FrAtBr2 in R-3m by r2SCAN+rVV10 → basal-plane hole effective mass 2.0 m_e, effective mass of holes in the c direction 0.84 m_e
BaAgP in P63/mmc by r2SCAN+rVV10 → valence-band separation Ev1 − Ev2 0.00 eV